Simulation summary

r2SCAN meta-GGA run on O₂Si (P4₁2₁2, no. 92), α-cristobalite structure, in tension along [110], other stresses relaxed (remark: the structure may change to another form before the highest stress; past the first instability in r2SCAN) finished: minimum Si–O distance at maximum stress among atoms that are neighbors in the unstrained crystal = 1.75 Å, length of the longest original Si–O bond at the stress maximum = 1.80 Å